First-principles data

DFT-PBEsol predicts that Au2SnCuIn2 in C2 has a formation enthalpy of -0.04 eV atom⁻¹. HISS gives Fe3Pt6Mn2Ni in C2/m (remark: not the ground state; doubtful: the cell isn't fully relaxed) a magnetic moment of 1.84 Bohr magnetons per atom. AM05 gives Zr2CO in R-3m (-1% uniaxial strain along [0001]) an electronic density of states near the Fermi level (within about 0.2 eV) of 0.292 states/eV per atom, an avg. Fermi velocity vF of 6.989 10⁵ m/s, a total energy per atom referenced to zero strain of 1.039 meV atom⁻¹ and a σ_uniaxial (tensile > 0) of -2.475 GPa. M08-HX gives cubic double perovskite strontium aluminum niobate (+4.5% uniaxial strain along [111], other dimensions held) a computed E_gap of 7.43 eV. DFT (LDA) gives Y2H2O2SeS in Pm an average electron effective mass of 2.06 m_0. DFT-PBEsol gives CaScCu2Pb2 in P-3m1 (+1.5% biaxial strain in the (0001) plane) (remark: without LO-TO splitting) a top zone-centre optical mode of 218 1/cm. DFT (r2SCAN) gives HfNb5C3N3 in P3m1 an electronic density of states near the Fermi level (within about 0.4 eV) of 0.310 states/eV per atom. PET-OMAD-S (machine-learned potential) predicts that PtPdIn in C2/m (+3.6% shear strain between [010] and [001]) has a total energy per atom referenced to zero strain of 4.266 meV atom⁻¹ and a τ_shear of 2.332 GPa. RS-DDH gives Cs2NaAlBr3F3 in Fmm2 a computed E_gap of 6.90 eV. DFT-PBEsol predicts that ZrTiN2 in R-3m has a formation enthalpy of -1.88 eV atom⁻¹. DD-RSH-CAM gives BaCaAg2Te2F2 in P4mm (at 2 GPa) a computed E_gap of 2.78 eV. DFT (r2SCAN) predicts that Ga2B2AsSb3 in R3m has a min. optical phonon freq. at Γ (imag. as negative) of 47.46 1/cm. DFT-PBEsol gives FeSi-type manganese monosilicide (+0.75% biaxial strain in the (001) plane) a magnetic moment of 0.47 Bohr magnetons per atom. In the lab, unstrained MnSi (P213) shows a saturation moment per atom of 0.2 μB (magnetization measurement). DFT-PBEsol gives Ag5BrI4 in I4/mmm (-2% biaxial strain in the (110) plane) a volume per atom of 25.5 Å^3/atom. r2SCAN+rVV10 gives WVS3Se in P3m1 an electronic density of states near the Fermi level (within about 0.2 eV) of 0.210 states/eV per atom, a degree of spin polarisation around EF of -67.11 % and a maximum local spin moment of 0.943 μ_B. PET-OMat-S (machine-learned potential) gives TiNiSi in P63mc a bulk modulus B0 of 162 GPa.